Computed values

CuZnSe2 [Pmn21] / r2SCAN meta-GGA / electrons per atom (filled shells, Cu 3d): 9.6 / band centre from the Fermi level (filled shells, Cu 3d): -2.38 eV / electrons per atom (filled shells, Zn 3d): 10 / band centre from the Fermi level (filled shells, Zn 3d): -6.68 eV / electrons per atom (filled shells, Se 4p): 5.0 / band centre from the Fermi level (filled shells, Se 4p): -2.88 eV
CdAg2SBr2 [Cmc2_1] / r2SCAN+rVV10 / electron density of states mass: 0.22 m_e / effective density of conduction states at 300 K: 2.6e+18 per cm³ / distance to the next conduction band: 1.65 eV / hole mass: 1.4 m_e / hole density of states mass: 4.0 m_e / effective density of valence states at 300 K: 2e+20 per cm³
TlKSeO3 [P-3m1] / r2SCAN meta-GGA / distance to the next valence band: 0.02 eV
CsRhTeO6 [P312] / r2SCAN meta-GGA / largest spin moment within a sphere: 0.87 μB
RhMg2Ge [R3m] / r2SCAN meta-GGA / plasma frequency: 4.91 eV / rms Fermi velocity: 7.82 ×10⁵ m/s / resistivity times mean free path: 17.7 ×10⁻¹⁶ Ω m² / lowest plasma frequency: 1.29 eV / highest plasma frequency: 5.95 eV / resistivity times mean free path along best axis: 12.2 ×10⁻¹⁶ Ω m²
Ga2Zn8Pt [C2/m] / r2SCAN meta-GGA / mean Bader basin volume (Pt): 21.8 Å³ / mean Bader basin volume (Zn): 14.5 Å³ / mean Bader basin volume (Ga): 18.0 Å³
ordered Nb2Ga0.5Al0.5 [P4/mcc] / r2SCAN meta-GGA / colour CIELAB (L*): 80 / colour CIELAB (a*): -2 / colour CIELAB (b*): 1 / colour CIELAB (C*): 2
HfCs2S3 [Cmcm] / r2SCAN+rVV10 / electron mass (along c): 0.28 m_e / electron mass (along a): 2.2 m_e / electron mass (along b): 8.4 m_e
Zn7Sr3Ba2 [P-62m] / r2SCAN meta-GGA / site moments (Ba): 0.05 μB
Zn2CsAsH2 [Cmcm] / HSE06 hybrid DFT / calculated band gap: 2.7 eV
Mg2YCa2 [Cmmm] / r2SCAN meta-GGA / width of hyperbolic range: 0.00 eV / mean interband ε2 from 800 to 2500 nm: 29
Sc2Fe3Ru [P63/mmc] / r2SCAN meta-GGA / mean interband ε2 from 800 to 2500 nm: 47
ReCa2NaO6 [P2_1/c] / r2SCAN meta-GGA / mean Bader charge (Na): 0.87 e / mean Bader charge (Ca): 1.62 e / mean Bader charge (Re): 3.12 e / mean Bader charge (O): -1.21 e
Pa2Rb3S5Cl2 [I4/mmm] / HSE06 hybrid DFT / calculated band gap: 1.0 eV
gamma-brass (Zn8Cu5) / r2SCAN meta-GGA / interband ε2 (0.5 eV): 20 / interband ε2 (0.75 eV): 20 / interband ε2 (1 eV): 31 / interband ε2 (1.25 eV): 55 / interband ε2 (1.5 eV): 67 / interband ε2 (2 eV): 24
Ta2Mn [Cmcm] / r2SCAN meta-GGA / interband ε2 (3 eV): 24 / interband ε2 (5 eV): 13